Computed values

ωB97X-D3(BJ) run on first-order saddle point on the gas-phase potential energy surface for SiCl(CH₃)₃ + B(OH)(OSiH₃)₂ → Si(CH₃)₃(OB(OSiH₃)₂) + HCl, singlet path; second reactant: a molecular model of boron's hydroxyl; surface modeled: silica finished: incipient H–Cl bond distance = 1.96 Å, Mayer's bond order for the nascent hydrogen-chlorine bond = 0.18
r²SCAN+rVV10 run on (Al,Ti):HfO₂, tetragonal P42/nmc, 6.25% Al plus 3.12% Ti cation-site substitution with compensating vacancies on 1.56% of O sites, no applied stress, one SQS realization with cell contents Hf₂₉Al₂TiO₆₃ (remark: the tetragonal cell is distorted, and is tetragonal only on average) finished: Z*(Al), mean = 3.12 e, Z*(Hf), mean = 5.18 e, Z*(Ti), mean = 5.18 e, Z*(O), mean = -2.56 e
HSE06//r²SCAN+rVV10 run on fluorinated α-Al₂O₃(0001), with 15.3 bridging F per nm², after replacing 4.4 O per nm² by 2 F each, reaction O(surface) + F2(g) → 2 F(surface) + 1/2 O2(g), 1.37 nm^2 surface supercell (remark: not checked against measurements; a rebuilt layer, which a real surface needn't reach) finished: coverage-averaged reaction energy, 0 → this coverage = -3.81 eV
PBE0-D3(BJ) run on gaseous CoCl2(OH2) finished: shortest Co-Cl bond in the coordination sphere of the central atom = 2.130 Å, maximum Co-Cl distance between the central atom and its ligands = 2.148 Å, Co-O internuclear separation (center-ligand) = 2.068 Å, IAO net atomic charge on the central cobalt atom = 1.22 e, Bader charge of the central Co atom = 1.22 e
HSE06 on r²SCAN geometries run on a-In–Ga–Zn–O with cation ratio In:Ga:Zn = 3:1:2, Zn atom (bonded to 4 O; 2.48 Å from the defect) at interstitial H (charge -1; as a hydroxyl; nearest metals Zn at 2.5 Å, Ga at 2.6 Å, Zn at 2.6 Å, Zn at 2.6 Å and In at 2.7 Å) (remark: such values missed their lab check; a learned potential made the glass; it may ionize in a larger cell; metals trap two of the electrons, and in HSE06 such forms are almost never as stable as charge +1; includes a lasting rearrangement of the glass) finished: QCC C_Q for Zn-67 = -26.8 MHz
ωB97M-V//ωB97X-D3(BJ) run on gaseous BiMe2, name: dimethylbismuth finished: weight of Bi-centered 6p orbitals in the vertical-ionization hole orbital = 95 %, weight of H-centered 1s orbitals in the vertical-ionization hole orbital = 4 %, root-mean-square orbital radius r_rms of the electron removed by vertical ionization = 1.8 Å
optB88-vdW//rev-vdW-DF2 run on reaction Ni(tmeda)(CH3)Cl* → Ni(tmeda)Cl* + CH3* on Al/Ni-terminated NiAl(110), tmeda: tetramethylethylenediamine (remark: this method puts whole depositions too far uphill; a bond is so stretched that an adsorbate may be little more than its pieces) finished: energy change of the surface reaction, each species adsorbed on its own = -0.62 eV
r²SCAN+rVV10 run on P42/nmc tetragonal HfO₂ containing 6.25% cerium on the metal sites, epitaxially strained to the (001) plane of the polar phase at +2% biaxial strain, in its own lowest-energy orientation, single Hf₃₀Ce₂O₆₄ SQS (remark: not checked against measurements; the tetragonal cell is distorted, and is tetragonal only on average) finished: mean optical dielectric constant = 4.66